Computed values

Ir3Rh (P63/mmc), (0001) surface, 4.4 Å film
functional: MACE-MPA-0 (machine-learned potential)
surface energy per unit area: 2.4 J/m^2

(101̄0) hexagonal intermetallic LuAuIn surface (No. 189), 6.7 Å thick film
functional: PET-OMat-S (machine-learned potential)
surface energy per unit area: 1.1 J/m^2

NbPdSi (Pnma), (010) surface, 3.7 Å film
functional: PET-OMAD-S (machine-learned potential)
surface energy per unit area: 2.3 J/m^2

(110) tetragonal intermetallic Zr₈Sn surface (No. 139), 6.8 Å thick film
functional: MACE-MPA-0 (machine-learned potential)
surface energy per unit area: 1.5 J/m^2

(112̄0) rhombohedral CsO₃Cl surface (No. 160), 6.3 Å thick film
functional: AM05
surface energy per unit area: 0.1 J/m^2

(110) tetragonal intermetallic IrPt₈ surface (No. 139), 11.7 Å thick film
functional: optB88-vdW
surface energy per unit area: 2.1 J/m^2

(010) monoclinic AlGa₂NAs₂ surface (No. 8), 5.6 Å thick film
functional: r2SCAN+SOC
remark: doubtful: it includes the strain energy of another functional's geometry
surface energy per unit area: 0.8 J/m^2

(101̄0) trigonal intermetallic LaScPd₂Ga₂ surface (No. 164), 3.8 Å thick film
functional: BLYP
remark: doubtful: it includes the strain energy of another functional's geometry
surface energy per unit area: 0.9 J/m^2

trigonal sodium iridium sulfide (NaIrS₂) (No. 164), (101̄0)-oriented surface, 6.3 Å thick film
functional: SCAN
remark: doubtful: it includes the strain energy of another functional's geometry
surface energy per unit area: 0.9 J/m^2

In5NP3As (Cm), (010) surface, 8.1 Å film
functional: r2SCAN+D3(BJ)
surface energy per unit area: 0.8 J/m^2

(110) tetragonal intermetallic SrRhAuGa₂ surface (No. 129), 4.4 Å thick film
functional: DFT (PBEsol)
surface energy per unit area: 1.1 J/m^2

(001) orthorhombic intermetallic TaRh₂ surface (No. 63), 9.7 Å thick film
functional: r2SCAN+D3(BJ)-ATM+SOC
surface energy per unit area: 2.9 J/m^2

SrBeAsH (P3m1), (11-20) surface, 7.9 Å film
functional: DFT (PBEsol)
surface energy per unit area: 0.9 J/m^2

orthorhombic barium cadmium antimonide (Ba₂CdSb₂) (No. 36), (100)-oriented surface, 7.3 Å thick film
functional: DFT-LDA
remark: doubtful: it includes the strain energy of another functional's geometry
surface energy per unit area: 0.7 J/m^2

LiTaO2 (P63/mmc), (11-20) surface, 4.3 Å film
functional: DFT-LDA
remark: doubtful: it includes the strain energy of another functional's geometry
surface energy per unit area: 2.8 J/m^2

alpha-cristobalite SiO2 (P41212), (001) surface, 8.8 Å film
functional: r2SCAN+rVV10
remark: doubtful: it includes the strain energy of another functional's geometry
surface energy per unit area: 2.2 J/m^2
expt.: SiO2 (amorphous): mean surface energy = 0.26 J/m² (siloxane (Si-O-Si) surface)

(100) tetragonal In₂AsSb surface (No. 129), 5.7 Å thick film
functional: HISS
remark: doubtful: it includes the strain energy of another functional's geometry
surface energy per unit area: 0.3 J/m^2

(001) perovskite MnErO₃ surface, 5.2 Å thick film
functional: CHGNet 0.3.0 (machine-learned potential)
surface energy per unit area: 0.8 J/m^2

Zr2Ir6B (Fm-3m), (111) surface, 9.3 Å film
functional: HSEsol
remark: doubtful: it includes the strain energy of another functional's geometry
surface energy per unit area: 2.9 J/m^2

tetragonal barium zinc bismuth antimonide (BaZnBiSb) (No. 139), (100)-oriented surface, 4.5 Å thick film
functional: DFT (PBEsol)
surface energy per unit area: 0.5 J/m^2

tetragonal lead tin selenide (Pb₃SnSe₄) (No. 139), (100)-oriented surface, 12.1 Å thick film
functional: r2SCAN+rVV10
surface energy per unit area: 0.3 J/m^2

(110) orthorhombic InLaOSe₂ surface (No. 39), 7.9 Å thick film
functional: DFT (PBEsol)
surface energy per unit area: 0.6 J/m^2

(110) cubic intermetallic Sc₂PtPd surface (No. 225), 13.8 Å thick film
functional: SevenNet-l3i5 (machine-learned potential)
surface energy per unit area: 0.8 J/m^2

orthorhombic zirconium tin telluride (ZrSnTe₄) (No. 74), (110)-oriented surface, 14.0 Å thick film
functional: DFT (r2SCAN)
surface energy per unit area: 0.2 J/m^2

WSi2C3 (Imm2), (010) surface, 19.1 Å film
functional: hybrid DFT (HSE06)
remark: doubtful: it includes the strain energy of another functional's geometry
surface energy per unit area: 1.3 J/m^2

(100) tetragonal intermetallic Ti₂TaNi₂Al₅ surface (No. 127), 4.3 Å thick film
functional: EAM (force field)
surface energy per unit area: 1.2 J/m^2

(010) orthorhombic intermetallic PdIn₂ surface (No. 70), 9.8 Å thick film
functional: r2SCAN+SOC
remark: doubtful: it includes the strain energy of another functional's geometry
surface energy per unit area: 0.8 J/m^2

(100) orthorhombic Ag₃PTe₄ surface (No. 31), 8.7 Å thick film
functional: GAM
remark: doubtful: it includes the strain energy of another functional's geometry
surface energy per unit area: 0.1 J/m^2

rhombohedral barium nickel germanide (BaNiGe₂) (No. 166), (112̄0)-oriented surface, 8.1 Å thick film
functional: DFT (r2SCAN)
surface energy per unit area: 0.7 J/m^2

ScMoO4F (C2/m), (110) surface, 10.5 Å film
functional: PET-OMAD-S (machine-learned potential)
surface energy per unit area: 0.5 J/m^2

orthorhombic cadmium zinc oxide (CdZnO₂) (No. 36), (010)-oriented surface, 12.6 Å thick film
functional: DFT (r2SCAN)
surface energy per unit area: 1.3 J/m^2

(001) monoclinic intermetallic Mg₂GaAl₂ surface (No. 10), 20.7 Å thick film
functional: MS-B86bl
surface energy per unit area: 0.9 J/m^2